Calculated properties

HSE06+D3(BJ) run on interstitial H near the interface of amorphous HfO2 on monolayer WSe2, 0.4 Å into the monolayer WSe2 from interface 2, bonded to 1 O at charge +1, bonded to 2 Hf at charge -1 (remark: one site in one model; one charge is only metastable; this method missed its lab check) finished: E_t − E_V (+1/0, ML WSe2) = 3.55 eV, (+1/0) CTL below the CBM of monolayer WSe2 = -1.80 eV, thermodynamic charge-state transition energy (+1/0) measured from the valence band top of amorphous HfO2 = 5.83 eV, (+1/0) charge transition level below the CBM of amorphous HfO2 = -0.28 eV